Simulation summary

With DFT (r2SCAN), we obtain for YAgSe2 (space group C2/m) (-3% biaxial strain in the (100) plane) a lattice parameter a of 15.68 Å, a b of 4.064 Å, a c-axis lattice parameter of 7.000 Å, a density of 5.833 g/cc, a mean nearest-neighbour distance of 2.686 Å and a minimum distance from Ag to its nearest neighbors of 2.615 Å. When unstrained YAgSe2 (orthorhombic, AgErSe2 type, P212121) is measured, the density is 5.79 g/cm³ (X-ray density). With SOGGA, we obtain for Mo₂Ni (space group I4/mcm) (-1.6% biaxial strain in the (001) plane) a D(E) averaged from about 0.2 eV below to about 0.2 eV above EF of 1.036 states/eV per atom, an E_strain of 9.924 meV per atom and an average of the two in-plane principal stresses (tension taken as positive) of -7.261 GPa. Calculations on MnRh₂Sc (space group P4/mmm) with DFT (PBEsol) yield an average volume per atom of 14.7 Å^3/atom. Calculations on ordered Mg₀.₂₅Hg₀.₇₅Se (space group R3m) with PET-OMAD-S (machine-learned potential) yield an E_f of -0.45 eV/atom. With MACE-MPA-0 (machine-learned potential), we obtain for Cu₂InSm₂ (space group Cmmm) a lowest optical-branch frequency at the BZ center (negative for an imaginary mode) of 67.00 cm-1. With MACE-MPA-0 (machine-learned potential), we obtain for Pb₂Ru (space group P4/mmm) an arithmetic mean of the Voigt and Reuss shear moduli of 16.72 GPa, a Young's modulus (Voigt–Reuss–Hill average) of 45.55 GPa, a second-order elastic constant C11 of 121.9 GPa, a second-order elastic constant C12 of 36.75 GPa, a second-order elastic constant C13 of 22.62 GPa and a second-order elastic constant C33 of 94.08 GPa. Calculations on ordered Hf₀.₅Zr₀.₅Si (space group P4/mmm) with SCAN yield an average volume per atom of 19.1 Å^3/atom. With rVV10, we obtain for ordered LiIn₀.₅Ga₀.₅SeTe (space group C2) (remark: doubtful: it includes the strain energy of another functional's geometry) an E_f of -0.72 eV/atom. With DFT (LDA), we obtain for RhPtAl2 (space group P4/mmm) an average volume per atom of 13.5 Å^3/atom. Calculations on CGe₈Si₃ (space group P3m1) with DFT (r2SCAN) yield an average volume per atom of 20.2 Å^3/atom. Calculations on SnTi₃ (space group Cmcm) (-4.5% biaxial strain in the (001) plane) with r2SCAN+D3(BJ) yield an average volume per atom of 16.4 Å^3/atom. Calculations on Nb2InO6 (space group C2/m) (at 8 GPa) with DFT (r2SCAN) yield a distance from Nb to its farthest first-shell neighbor of 2.199 Å and a volume change of -7.842 %.